{"formula": "4H-SiC", "sg": "P63mc", "case": "interstitial H next to interstitial N, in its lowest form at each charge", "xc": "r²SCAN", "remark": "not checked against measurements", "Ω_rel for q = +1 with E_F at the valence-band maximum [Å3]": 12.2, "relaxation volume of the defect with charge +1, electron chemical potential at the CBM [Å3]": 12.6, "slope of defect formation energy vs. (001) biaxial tensile strain, charge state +1, Fermi level at VBM [meV/%]": -366, "minimum ∂E_form/∂ε over orientations, uniaxial tension along [100] with lateral relaxation, charge state +1, Fermi level at E_v [meV/%]": -188, "formation energy change per unit tensile strain under [100] uniaxial stress, highest value over orientations, q = +1, E_F at the valence band maximum [meV/%]": -64}
{"formula": "monoclinic hafnium oxide", "case": "Ti_Hf–N_i, ground-state configuration in each charge state", "xc": "r²SCAN", "remark": "not checked against measurements", "Ω_rel for q = +2 with E_F at the valence-band maximum [Å3]": -1.3, "relaxation volume of the defect with charge +2, electron chemical potential at the CBM [Å3]": 0.4}